First-principles data

perturbation theory (r2SCAN) gives stannite Cu2HgSiTe4 (#121) (temperature: 900, bands: hse06, carriers: electrons, doping: 19) a high-frequency dielectric constant used as input to AMSET of 13.9. HSE06 gives Mg3ZnO4 (Pm-3m) a computed bandgap of 4.26 eV. r²SCAN predicts that Al4HfNi2Zn (#139) has a mean atomic volume of 14.2 Å3/atom. r²SCAN gives Si2Y (#65) an enthalpy of formation of -0.56 eV per atom. PBEsol gives the (001) surface of FeCoSn2 (P2/m) an E_surf of 1.34 J/m^2. r2SCAN+rVV10 predicts that AgIn5S4Te4 (#111) has a maximum acousto-optical figure of merit n⁶p²/(ρv³) for longitudinal sound waves of 85.94 10⁻¹⁵ s³/kg, a maximum Brillouin figure of merit n⁷p²/(ρv) of 1645 10⁻⁹ m² s/kg, a pressure derivative of the average refractive index (dn/dP) of 36.38 10⁻³ per GPa and a maximum stress-optic coefficient of 43.79 per TPa. r2SCAN+rVV10 gives HgGa4Sb4Te (R3m) a r2SCAN phonon thermal conductivity in the a direction at 300 K from Boltzmann transport theory of 4.17 W m⁻¹ K⁻¹, a lattice thermal conductivity along the b axis at 300 K (BTE, r2SCAN) of 4.17 W m⁻¹ K⁻¹, a c-axis κ_lat at 300 K from first-principles Boltzmann transport (r²SCAN) of 1.02 W m⁻¹ K⁻¹, a Λ at κ_cum/κL = 0.5 (r2SCAN phonon BTE, 300 K) of 24.1 nm, a mean κ_lat at 300 K with no phonon–isotope scattering (r2SCAN phonon BTE) of 3.17 W m⁻¹ K⁻¹ and a τ_4ph⁻¹/τ_tot⁻¹ for heat-carrying modes (r2SCAN-BTE, T = 300 K) of 25.0 %. r²SCAN gives NO3Ti4 (#221) a reflectivity difference ΔR between polarisations at λ = 633 nm of 0 points and an a* minus b* in the CIE L*a*b* colour space of -4.9. DD-r2SCANH with spin-orbit coupling gives Al4CdO7 (#15) an excess of the smallest direct bandgap over the fundamental bandgap at the DD-r2SCANH level of 0.00 eV. r²SCAN gives SrSmGa3O7 (Cmm2) an enthalpy of formation of -2.67 eV per atom. r²SCAN predicts that the (100) surface plane of H6NdRh3 (#8) has a work function Φ of 4.30 eV. r²SCAN gives D03 Co3Fe an enthalpy of formation of -0.08 eV per atom. r2SCAN's bands fitted to HSE06's (with spin-orbit coupling) gives sulvanite Cu3NbTe4 (#215) (temperature: 600, bands: hse06, carriers: holes, doping: 19) an electronic band gap used (HSE06 hybrid functional, spin-orbit effects included) of 1.46 eV. HSE06 predicts that CdTl2GePo4 (I-42m) has a computed bandgap of 0.19 eV. HSE06+D3, of the electrons alone, at long wavelengths predicts that NaSbTe2 (#166) has an optical refractive index of 3.797 and a linear birefringence of 1.354. r2SCAN+rVV10 gives the (20-1) surface of Ba3Zn2Sb4 (C2/m) a work function Φ of 2.32 eV.